Relaxed structures from a DFT study of these cases:
- tricarbonyl(1,3-cyclohexadiene)ruthenium adsorbed on a full inhibitor layer of trimethoxy(propyl)silane (bound by Si(nPr)(OMe)3 → SiC5H13O2* + CH3O*; 1.7 per nm²) on bare TiN(100)
- the reaction Ru(chd)(CO)3 → Ru(chd)(CO)2* + CO* (Ru(chd)(CO)3 = tricarbonyl(1,3-cyclohexadiene)ruthenium) at a full inhibitor layer of trimethoxy(propyl)silane (bound by Si(nPr)(OMe)3 → SiC5H13O2* + CH3O*; 1.7 per nm²) on bare TiN(100)
- the reaction [CH3O]* + Ru(chd)(CO)3 → [CH3O]Ru(chd)(CO)2* + CO (Ru(chd)(CO)3 = tricarbonyl(1,3-cyclohexadiene)ruthenium) at a full inhibitor layer of trimethoxy(propyl)silane (bound by Si(nPr)(OMe)3 → SiC5H13O2* + CH3O*; 1.7 per nm²) on bare TiN(100)
- tricarbonyl(1,3-cyclohexadiene)ruthenium adsorbed on a full inhibitor layer of trimethoxy(propyl)silane (bound by Si(nPr)(OMe)3 → SiC5H13O2* + CH3O*; 1.7 per nm²), less one molecule per cell, on bare TiN(100)
- the reaction Ru(chd)(CO)3 → Ru(chd)(CO)2* + CO* (Ru(chd)(CO)3 = tricarbonyl(1,3-cyclohexadiene)ruthenium) at a full inhibitor layer of trimethoxy(propyl)silane (bound by Si(nPr)(OMe)3 → SiC5H13O2* + CH3O*; 1.7 per nm²), less one molecule per cell, on bare TiN(100)
- the reaction [CH3O]* + Ru(chd)(CO)3 → [CH3O]Ru(chd)(CO)2* + CO (Ru(chd)(CO)3 = tricarbonyl(1,3-cyclohexadiene)ruthenium) at a full inhibitor layer of trimethoxy(propyl)silane (bound by Si(nPr)(OMe)3 → SiC5H13O2* + CH3O*; 1.7 per nm²), less one molecule per cell, on bare TiN(100)

They can include metastable forms and reference structures, such as a clean host or a free molecule. Learned potentials proposed many of the starting structures, and made any amorphous part.

A slab (C27H56N80O12RuSi3Ti80), relaxed in r2SCAN+rVV10 with the first 80 atoms held:
259
Lattice="13.3585 0 0 0 13.3585 0 0 0 30" pbc="T T F"
N 0 0 6
N 6.679 0 6
Ti 4.676 0.668 6
Ti 11.355 0.668 6
N 2.672 1.336 6
N 9.351 1.336 6
Ti 0.668 2.004 6
Ti 7.347 2.004 6
N 5.343 2.672 6
N 12.023 2.672 6
Ti 3.34 3.34 6
Ti 10.019 3.34 6
N 1.336 4.008 6
N 8.015 4.008 6
Ti 6.011 4.676 6
Ti 12.691 4.676 6
N 4.008 5.343 6
N 10.687 5.343 6
Ti 2.004 6.011 6
Ti 8.683 6.011 6
N 0 6.679 6
N 6.679 6.679 6
Ti 4.676 7.347 6
Ti 11.355 7.347 6
N 2.672 8.015 6
N 9.351 8.015 6
Ti 0.668 8.683 6
Ti 7.347 8.683 6
N 5.343 9.351 6
N 12.023 9.351 6
Ti 3.34 10.019 6
Ti 10.019 10.019 6
N 1.336 10.687 6
N 8.015 10.687 6
Ti 6.011 11.355 6
Ti 12.691 11.355 6
N 4.008 12.023 6
N 10.687 12.023 6
Ti 2.004 12.691 6
Ti 8.683 12.691 6
Ti 0 0 8.112
Ti 6.679 0 8.112
N 4.676 0.668 8.112
N 11.355 0.668 8.112
Ti 2.672 1.336 8.112
Ti 9.351 1.336 8.112
N 0.668 2.004 8.112
N 7.347 2.004 8.112
Ti 5.343 2.672 8.112
Ti 12.023 2.672 8.112
N 3.34 3.34 8.112
N 10.019 3.34 8.112
Ti 1.336 4.008 8.112
Ti 8.015 4.008 8.112
N 6.011 4.676 8.112
N 12.691 4.676 8.112
Ti 4.008 5.343 8.112
Ti 10.687 5.343 8.112
N 2.004 6.011 8.112
N 8.683 6.011 8.112
Ti 0 6.679 8.112
Ti 6.679 6.679 8.112
N 4.676 7.347 8.112
N 11.355 7.347 8.112
Ti 2.672 8.015 8.112
Ti 9.351 8.015 8.112
N 0.668 8.683 8.112
N 7.347 8.683 8.112
Ti 5.343 9.351 8.112
Ti 12.023 9.351 8.112
N 3.34 10.019 8.112
N 10.019 10.019 8.112
Ti 1.336 10.687 8.112
Ti 8.015 10.687 8.112
N 6.011 11.355 8.112
N 12.691 11.355 8.112
Ti 4.008 12.023 8.112
Ti 10.687 12.023 8.112
N 2.004 12.691 8.112
N 8.683 12.691 8.112
N 6.682 0 10.231
Ti 11.363 0.638 10.21
Ti 4.658 0.689 10.23
N 9.352 1.334 10.235
Ti 0.694 1.982 10.206
Ti 7.338 1.994 10.189
N 5.345 2.671 10.248
N 12.036 2.665 10.235
Ti 3.346 3.329 10.218
Ti 10.017 3.335 10.223
N 1.337 4.007 10.229
N 8.002 3.999 10.235
Ti 5.979 4.669 10.209
Ti 12.694 4.695 10.218
N 10.691 5.348 10.23
Ti 2.024 6.027 10.24
Ti 8.69 6.004 10.22
N 0.006 6.674 10.231
N 6.673 6.677 10.228
Ti 4.656 7.35 10.22
Ti 11.363 7.351 10.195
N 2.67 8.024 10.247
N 9.353 8.02 10.239
Ti 0.659 8.666 10.247
Ti 7.329 8.691 10.228
N 5.334 9.353 10.244
N 12.024 9.351 10.236
Ti 3.344 10.003 10.158
Ti 10.044 10.038 10.208
N 1.338 10.69 10.242
N 8.021 10.686 10.228
Ti 6.006 11.363 10.229
Ti 12.672 11.359 10.234
N 3.999 12.019 10.237
Ti 2.002 12.716 10.22
Ti 8.706 12.688 10.21
N 0.003 13.356 10.229
N 2.67 1.34 10.27
N 4.006 5.342 10.262
N 10.689 12.025 10.262
Ti 9.454 1.318 12.215
Ti 12.044 2.689 12.207
Ti 1.357 4.006 12.215
Ti 8.041 4.093 12.214
Ti 10.656 5.249 12.21
Ti 6.665 6.659 12.212
Ti 9.238 8.024 12.218
Ti 1.277 10.71 12.211
Ti 8.044 10.699 12.211
Ti 4.007 12.109 12.211
N 0.655 2.018 12.324
Ti 5.226 2.714 12.282
N 3.334 3.342 12.326
N 6.033 4.668 12.309
Ti 0.088 6.627 12.269
N 4.679 7.364 12.316
Ti 2.629 7.909 12.296
Ti 5.477 9.345 12.292
Ti 12.041 9.469 12.273
N 10.009 10.007 12.329
N 8.686 12.699 12.332
Ti 6.668 13.226 12.257
Ti 13.341 13.352 12.28
N 4.672 0.667 12.351
N 11.357 0.689 12.352
N 10.025 3.329 12.398
N 12.687 4.659 12.37
N 2.006 5.99 12.412
N 8.678 6.008 12.405
N 0.656 8.689 12.356
N 7.354 8.682 12.414
N 6.01 11.347 12.375
N 12.703 11.359 12.388
N 2.006 12.686 12.361
Ti 2.631 1.315 12.518
Ti 4.024 5.37 12.472
Ti 10.674 12.023 12.517
N 7.402 2.018 12.678
N 11.292 7.317 12.655
N 3.306 10.08 12.748
Si 7.104 1.767 14.324
Si 11.627 7.459 14.307
O 6.7 0.143 14.449
O 2.577 1.509 14.422
O 4.262 5.406 14.384
Si 3.463 9.755 14.4
O 10.583 11.987 14.429
O 11.889 9.094 14.492
O 13.287 0.075 14.573
O 5.735 2.644 14.619
O 13.108 6.718 14.56
H 5.725 6.852 14.602
O 2.699 8.29 14.563
O 5.106 9.506 14.55
H 2.433 3.557 14.669
H 9.131 10.54 14.722
H 0.913 2.639 14.905
H 9.411 3.808 14.941
H 6.238 5.176 14.938
H 4.694 0.137 14.993
C 2.009 2.608 15.048
C 5.392 5.878 15.02
H 8.601 7.769 14.994
H 5.56 11.933 15.036
H 12.555 4.782 15.127
H 1.851 11.353 15.107
H 0.928 5.167 15.183
H 0.451 9.407 15.167
H 7.013 9.375 15.243
C 9.513 11.487 15.154
H 8.67 12.195 15.194
H 9.274 1.39 15.34
C 5.634 12.997 15.251
C 13.287 5.555 15.375
H 10.138 5.834 15.351
H 2.815 6.446 15.436
C 12.785 9.686 15.423
H 12.65 10.766 15.355
C 8.418 2.029 15.607
C 10.457 6.849 15.614
C 5.999 9.388 15.645
C 2.749 10.978 15.62
C 13.265 0.219 15.714
C 2.603 7.472 15.732
H 3.387 11.864 15.689
C 8.887 3.464 15.841
H 4.457 3.694 15.808
C 5.101 2.824 15.891
C 9.229 7.716 15.894
H 8.023 4.128 15.967
H 4.501 1.951 16.139
H 2.195 2.597 16.132
H 5.209 6.051 16.095
H 1.599 7.56 16.147
H 9.547 8.741 16.105
H 5.82 8.457 16.187
H 9.807 11.252 16.191
H 5.894 10.233 16.33
H 5.854 13.144 16.314
H 13.2 5.818 16.432
H 12.559 9.344 16.441
H 8.031 1.601 16.545
H 11.038 6.743 16.541
H 3.335 7.784 16.482
H 5.859 2.992 16.663
H 7.959 6.212 16.81
H 10.632 2.863 16.953
H 1.777 9.596 16.988
C 2.358 10.519 17.033
C 9.8 3.563 17.053
C 8.404 7.178 17.058
H 10.454 0.165 17.163
H 10.214 4.562 17.191
H 7.597 7.859 17.334
H 1.682 11.27 17.449
H 11.74 11.399 17.368
C 1.847 0.391 17.646
Ru 13.302 0.457 17.623
O 2.994 0.38 17.713
C 13.202 2.352 17.744
H 4.174 9.506 17.688
O 13.15 3.492 17.88
H 9.032 7.036 17.942
C 11.131 0.067 18.007
H 9.251 3.303 17.963
C 3.53 10.336 17.985
H 4.146 11.238 18.021
C 11.871 12.205 18.08
H 3.182 10.129 19
C 12.907 12.185 19.043
H 10.385 1.76 19.078
H 0.232 11.348 19.12
C 10.7 0.74 19.293
H 9.816 0.221 19.683
C 13.061 0.041 19.792
C 11.83 0.734 20.334
H 0.586 0.108 20.419
H 12.09 1.755 20.623
H 11.506 0.228 21.252

A slab (C27H56N80O12RuSi3Ti80), relaxed in r2SCAN+rVV10 with the first 80 atoms held:
259
Lattice="13.3585 0 0 0 13.3585 0 0 0 30" pbc="T T F"
N 0 0 6
N 6.679 0 6
Ti 4.676 0.668 6
Ti 11.355 0.668 6
N 2.672 1.336 6
N 9.351 1.336 6
Ti 0.668 2.004 6
Ti 7.347 2.004 6
N 5.343 2.672 6
N 12.023 2.672 6
Ti 3.34 3.34 6
Ti 10.019 3.34 6
N 1.336 4.008 6
N 8.015 4.008 6
Ti 6.011 4.676 6
Ti 12.691 4.676 6
N 4.008 5.343 6
N 10.687 5.343 6
Ti 2.004 6.011 6
Ti 8.683 6.011 6
N 0 6.679 6
N 6.679 6.679 6
Ti 4.676 7.347 6
Ti 11.355 7.347 6
N 2.672 8.015 6
N 9.351 8.015 6
Ti 0.668 8.683 6
Ti 7.347 8.683 6
N 5.343 9.351 6
N 12.023 9.351 6
Ti 3.34 10.019 6
Ti 10.019 10.019 6
N 1.336 10.687 6
N 8.015 10.687 6
Ti 6.011 11.355 6
Ti 12.691 11.355 6
N 4.008 12.023 6
N 10.687 12.023 6
Ti 2.004 12.691 6
Ti 8.683 12.691 6
Ti 0 0 8.112
Ti 6.679 0 8.112
N 4.676 0.668 8.112
N 11.355 0.668 8.112
Ti 2.672 1.336 8.112
Ti 9.351 1.336 8.112
N 0.668 2.004 8.112
N 7.347 2.004 8.112
Ti 5.343 2.672 8.112
Ti 12.023 2.672 8.112
N 3.34 3.34 8.112
N 10.019 3.34 8.112
Ti 1.336 4.008 8.112
Ti 8.015 4.008 8.112
N 6.011 4.676 8.112
N 12.691 4.676 8.112
Ti 4.008 5.343 8.112
Ti 10.687 5.343 8.112
N 2.004 6.011 8.112
N 8.683 6.011 8.112
Ti 0 6.679 8.112
Ti 6.679 6.679 8.112
N 4.676 7.347 8.112
N 11.355 7.347 8.112
Ti 2.672 8.015 8.112
Ti 9.351 8.015 8.112
N 0.668 8.683 8.112
N 7.347 8.683 8.112
Ti 5.343 9.351 8.112
Ti 12.023 9.351 8.112
N 3.34 10.019 8.112
N 10.019 10.019 8.112
Ti 1.336 10.687 8.112
Ti 8.015 10.687 8.112
N 6.011 11.355 8.112
N 12.691 11.355 8.112
Ti 4.008 12.023 8.112
Ti 10.687 12.023 8.112
N 2.004 12.691 8.112
N 8.683 12.691 8.112
N 6.684 0.003 10.237
Ti 4.663 0.691 10.232
Ti 11.35 0.654 10.205
N 9.346 1.336 10.233
Ti 0.682 2 10.206
Ti 7.337 1.996 10.184
N 5.345 2.673 10.249
N 12.034 2.665 10.234
Ti 3.345 3.325 10.221
Ti 10.027 3.333 10.228
N 1.336 4.009 10.23
N 8.003 4 10.238
Ti 5.973 4.669 10.21
Ti 12.687 4.684 10.229
N 10.69 5.349 10.23
Ti 2.024 6.023 10.238
Ti 8.689 6.005 10.223
N 0.007 6.671 10.228
N 6.673 6.676 10.23
Ti 4.657 7.349 10.223
Ti 11.366 7.353 10.195
N 2.67 8.021 10.249
N 9.355 8.019 10.239
Ti 0.661 8.669 10.245
Ti 7.333 8.69 10.228
N 12.023 9.347 10.237
N 5.338 9.353 10.241
Ti 3.345 10.003 10.174
Ti 10.043 10.034 10.209
N 1.337 10.692 10.239
N 8.021 10.687 10.229
Ti 12.665 11.346 10.224
Ti 6.006 11.367 10.235
N 4.005 12.021 10.23
Ti 2.019 12.715 10.208
Ti 8.707 12.687 10.209
N 0.002 13.357 10.23
N 2.667 1.341 10.265
N 4.003 5.341 10.261
N 10.688 12.025 10.257
Ti 9.448 1.316 12.212
Ti 1.352 4.001 12.217
Ti 8.041 4.094 12.216
Ti 10.657 5.253 12.21
Ti 6.664 6.656 12.213
Ti 9.241 8.023 12.221
Ti 1.272 10.715 12.206
Ti 8.048 10.702 12.211
Ti 4.013 12.116 12.203
Ti 13.344 13.354 12.213
N 11.361 0.676 12.335
N 0.652 2 12.324
Ti 5.214 2.713 12.289
Ti 12.027 2.689 12.257
N 3.325 3.337 12.332
N 6.026 4.67 12.317
Ti 0.094 6.63 12.263
N 4.68 7.363 12.329
Ti 2.633 7.918 12.293
Ti 5.484 9.346 12.286
Ti 12.039 9.47 12.275
N 10.011 10.009 12.335
N 8.689 12.7 12.332
Ti 6.673 13.234 12.266
N 4.674 0.67 12.357
N 10.013 3.332 12.386
N 12.686 4.665 12.373
N 2.003 5.993 12.403
N 8.678 6.01 12.404
N 0.659 8.694 12.353
N 7.359 8.682 12.412
N 6.015 11.353 12.382
N 12.707 11.368 12.391
N 1.997 12.687 12.358
Ti 2.62 1.307 12.512
Ti 4.012 5.372 12.476
Ti 10.679 12.027 12.511
N 7.406 2.031 12.695
N 11.304 7.319 12.653
N 3.319 10.073 12.704
Si 7.089 1.814 14.34
Si 11.67 7.437 14.301
O 2.535 1.458 14.429
O 4.18 5.385 14.396
Si 3.497 9.826 14.369
O 10.622 12.021 14.415
O 6.762 0.173 14.472
O 13.179 6.749 14.529
O 11.892 9.071 14.517
O 5.128 9.524 14.543
O 5.661 2.616 14.594
O 2.704 8.385 14.6
O 11.833 2.517 14.658
H 0.98 2.784 14.723
H 6.216 5.576 14.697
H 2.611 3.503 14.771
H 5.258 7.068 14.862
H 8.94 8.095 14.867
H 3.077 12.13 14.878
C 2.023 2.609 15.029
C 5.246 5.985 15.042
H 9.342 10.493 14.955
H 4.79 0.137 15.119
H 8.833 4.275 15.079
H 1.068 5.238 15.107
H 10.258 5.694 15.149
H 0.492 9.314 15.122
H 5.664 11.948 15.112
H 8.665 12.142 15.072
H 12.701 4.828 15.185
C 9.582 11.544 15.2
C 5.748 13.011 15.326
C 0.077 5.615 15.362
H 6.643 8.485 15.447
C 12.846 9.615 15.426
H 12.739 10.698 15.387
H 9.276 1.875 15.473
H 2.729 6.571 15.534
C 10.493 6.697 15.528
H 1.787 11.157 15.457
C 2.884 11.217 15.459
C 6.071 9.4 15.597
H 6.763 10.247 15.571
C 12.022 2.183 15.748
C 8.28 2.283 15.685
H 0.981 0.216 15.838
H 4.485 3.722 15.841
C 9.205 7.504 15.758
C 2.657 7.622 15.805
C 5.021 2.778 15.864
C 8.341 3.794 15.935
H 8.36 6.823 15.909
H 4.313 1.965 16.022
H 7.327 4.204 15.954
H 12.033 12.531 16.001
H 2.022 2.527 16.126
H 5.206 5.827 16.133
H 1.724 7.829 16.333
H 9.851 11.572 16.269
H 0.062 5.912 16.413
H 12.647 9.26 16.443
H 6.026 13.156 16.376
H 10.998 6.526 16.486
H 3.503 7.867 16.453
H 7.951 1.767 16.598
H 5.577 9.361 16.571
H 5.766 2.783 16.665
C 0.477 0.059 16.79
H 10.192 9.117 16.814
C 3.369 11.433 16.901
C 12.553 12.792 16.921
C 9.345 8.441 16.95
H 4.447 11.266 16.978
H 8.456 9.058 17.093
H 10.096 3.872 17.216
C 9.046 4.169 17.232
H 3.216 12.487 17.155
H 9.002 5.243 17.417
Ru 12.418 1.576 17.508
H 2.827 9.512 17.777
H 9.511 7.869 17.867
C 2.644 10.576 17.929
H 1.564 10.736 17.864
C 0.983 0.64 17.98
H 1.889 1.234 17.973
H 12.653 10.924 17.963
H 8.575 3.664 18.079
C 12.252 11.931 18.13
C 10.679 1.312 18.249
C 12.818 3.329 18.157
H 11.171 11.808 18.221
O 13.056 4.371 18.578
O 9.665 1.048 18.716
H 2.958 10.826 18.945
C 0.14 0.507 19.133
C 12.84 12.532 19.415
H 0.223 11.853 19.854
H 0.43 1.078 20.009
H 12.062 12.665 20.169

A slab (C18H48N80O9Si3Ti80), relaxed in r2SCAN+rVV10 with the first 80 atoms held:
238
Lattice="13.3585 0 0 0 13.3585 0 0 0 25" pbc="T T F"
N 0 0 6
N 6.679 0 6
Ti 4.676 0.668 6
Ti 11.355 0.668 6
N 2.672 1.336 6
N 9.351 1.336 6
Ti 0.668 2.004 6
Ti 7.347 2.004 6
N 5.343 2.672 6
N 12.023 2.672 6
Ti 3.34 3.34 6
Ti 10.019 3.34 6
N 1.336 4.008 6
N 8.015 4.008 6
Ti 6.011 4.676 6
Ti 12.691 4.676 6
N 4.008 5.343 6
N 10.687 5.343 6
Ti 2.004 6.011 6
Ti 8.683 6.011 6
N 0 6.679 6
N 6.679 6.679 6
Ti 4.676 7.347 6
Ti 11.355 7.347 6
N 2.672 8.015 6
N 9.351 8.015 6
Ti 0.668 8.683 6
Ti 7.347 8.683 6
N 5.343 9.351 6
N 12.023 9.351 6
Ti 3.34 10.019 6
Ti 10.019 10.019 6
N 1.336 10.687 6
N 8.015 10.687 6
Ti 6.011 11.355 6
Ti 12.691 11.355 6
N 4.008 12.023 6
N 10.687 12.023 6
Ti 2.004 12.691 6
Ti 8.683 12.691 6
Ti 0 0 8.112
Ti 6.679 0 8.112
N 4.676 0.668 8.112
N 11.355 0.668 8.112
Ti 2.672 1.336 8.112
Ti 9.351 1.336 8.112
N 0.668 2.004 8.112
N 7.347 2.004 8.112
Ti 5.343 2.672 8.112
Ti 12.023 2.672 8.112
N 3.34 3.34 8.112
N 10.019 3.34 8.112
Ti 1.336 4.008 8.112
Ti 8.015 4.008 8.112
N 6.011 4.676 8.112
N 12.691 4.676 8.112
Ti 4.008 5.343 8.112
Ti 10.687 5.343 8.112
N 2.004 6.011 8.112
N 8.683 6.011 8.112
Ti 0 6.679 8.112
Ti 6.679 6.679 8.112
N 4.676 7.347 8.112
N 11.355 7.347 8.112
Ti 2.672 8.015 8.112
Ti 9.351 8.015 8.112
N 0.668 8.683 8.112
N 7.347 8.683 8.112
Ti 5.343 9.351 8.112
Ti 12.023 9.351 8.112
N 3.34 10.019 8.112
N 10.019 10.019 8.112
Ti 1.336 10.687 8.112
Ti 8.015 10.687 8.112
N 6.011 11.355 8.112
N 12.691 11.355 8.112
Ti 4.008 12.023 8.112
Ti 10.687 12.023 8.112
N 2.004 12.691 8.112
N 8.683 12.691 8.112
N 6.682 0.001 10.233
Ti 11.35 0.644 10.201
Ti 4.656 0.693 10.231
N 9.349 1.335 10.232
Ti 0.701 1.994 10.197
Ti 7.339 1.994 10.193
N 12.039 2.663 10.235
Ti 3.348 3.327 10.224
Ti 10.02 3.335 10.223
N 1.338 4.01 10.234
N 8.002 3.999 10.236
Ti 5.974 4.668 10.212
Ti 12.691 4.692 10.218
N 10.69 5.348 10.229
Ti 2.025 6.024 10.244
Ti 8.688 6.004 10.218
N 0.007 6.673 10.238
N 6.671 6.676 10.229
Ti 4.654 7.349 10.222
Ti 11.363 7.354 10.212
N 9.35 8.022 10.233
Ti 0.662 8.665 10.248
Ti 7.328 8.689 10.228
N 12.024 9.349 10.23
N 5.334 9.353 10.245
Ti 3.344 10 10.159
Ti 10.043 10.039 10.207
N 1.339 10.69 10.239
N 8.019 10.687 10.228
Ti 12.668 11.347 10.223
Ti 6.004 11.366 10.232
N 4.003 12.018 10.234
Ti 2.017 12.713 10.208
Ti 8.707 12.687 10.206
N 0.003 13.357 10.233
N 2.671 1.34 10.267
N 5.346 2.672 10.251
N 4.004 5.341 10.267
N 2.669 8.021 10.251
N 10.69 12.025 10.259
Ti 9.456 1.315 12.213
Ti 12.047 2.682 12.209
Ti 1.356 4.007 12.22
Ti 8.041 4.094 12.213
Ti 10.66 5.245 12.207
Ti 6.663 6.66 12.213
Ti 9.235 8.025 12.21
Ti 1.277 10.711 12.208
Ti 8.041 10.701 12.21
Ti 4.011 12.109 12.207
Ti 13.346 13.352 12.218
N 0.655 2.006 12.339
Ti 5.222 2.712 12.29
N 3.328 3.337 12.345
N 6.031 4.669 12.316
Ti 0.079 6.633 12.27
N 4.678 7.364 12.32
Ti 2.629 7.911 12.301
Ti 5.475 9.346 12.292
Ti 12.043 9.474 12.266
N 10.007 10.007 12.329
N 1.998 12.683 12.346
N 8.688 12.698 12.321
Ti 6.67 13.231 12.259
N 4.673 0.667 12.356
N 11.369 0.684 12.357
N 10.028 3.327 12.396
N 12.686 4.659 12.374
N 2 5.992 12.419
N 8.68 6.008 12.397
N 0.657 8.69 12.36
N 7.353 8.682 12.416
N 6.012 11.35 12.376
N 12.708 11.371 12.388
Ti 2.625 1.308 12.533
Ti 4.02 5.37 12.487
Ti 10.674 12.022 12.524
N 11.305 7.328 12.616
N 7.41 2.021 12.679
N 3.315 10.079 12.744
Si 7.121 1.779 14.328
Si 11.548 7.503 14.283
O 2.567 1.391 14.429
O 4.241 5.418 14.397
Si 3.469 9.771 14.402
O 10.558 11.987 14.412
O 6.745 0.148 14.454
O 11.887 9.121 14.472
O 5.732 2.634 14.605
H 5.734 6.832 14.604
O 2.696 8.314 14.577
O 5.112 9.512 14.564
O 12.973 6.721 14.657
H 8.559 11.656 14.835
H 2.157 3.363 14.902
H 9.286 3.899 14.89
H 9.227 7.497 14.942
H 4.751 0.096 15.014
H 0.777 2.236 15.024
H 6.209 5.154 14.976
C 5.377 5.875 15.036
H 1.841 11.394 15.015
H 12.407 4.752 15.065
H 0.457 9.474 15.101
H 5.654 11.917 15.086
C 1.865 2.328 15.174
H 7.011 9.162 15.204
H 9.659 10.285 15.155
C 9.576 11.385 15.181
H 9.291 1.401 15.295
H 0.749 5.166 15.344
C 5.705 12.987 15.276
C 13.083 5.527 15.435
H 9.938 5.976 15.359
C 10.127 7.055 15.401
C 12.793 9.714 15.4
H 12.621 10.791 15.37
H 2.755 6.482 15.48
C 2.745 11.062 15.548
H 3.376 11.956 15.53
C 8.451 2.048 15.598
C 6.021 9.318 15.639
H 4.411 3.683 15.743
C 5.042 2.804 15.848
C 8.951 3.47 15.844
C 2.537 7.514 15.752
H 4.417 1.936 16.047
H 5.185 6.071 16.105
H 1.514 7.615 16.116
H 2.065 2.21 16.25
H 8.127 4.103 16.193
H 5.75 8.439 16.228
H 9.649 11.705 16.233
H 6.049 10.195 16.289
H 5.932 13.164 16.334
H 12.608 9.337 16.409
H 8.095 1.606 16.541
H 10.939 2.905 16.48
H 12.865 5.741 16.485
H 3.234 7.834 16.532
H 5.763 2.948 16.659
C 10.099 3.501 16.846
C 10.217 7.53 16.855
H 10.406 8.608 16.874
H 10.461 4.516 17.027
H 1.716 9.858 17.029
C 2.369 10.735 16.999
H 8.088 7.728 17.171
H 11.073 7.059 17.353
H 1.776 11.566 17.394
H 8.732 6.156 17.637
C 8.942 7.228 17.634
H 4.13 9.618 17.62
H 9.79 3.08 17.806
C 3.563 10.503 17.914
H 4.248 11.355 17.888
H 9.01 7.563 18.67
H 3.246 10.36 18.948
